DFT results

## AlN, substitutional Si impurity at the Al site next to a missing N atom (SiAl–VN), charge -1, spin 1/2, about Cs symmetry, nucleus: N with 4 Al at 1.88 to 2.00 Å, 2.0 Å from the atom with the most spin, mean of 2 alike
PBEsol on HSE06 geometries results
¹⁴N Fermi contact hyperfine constant: 17.8 MHz
axial part b of the ¹⁴N hyperfine interaction (A∥ = a$_{iso}$ + 2b): 1.31 MHz
quadrupolar coupling constant C$_Q$ for nitrogen-14: 0.51 MHz
Voronoi spin population of the atom: 0.034 electrons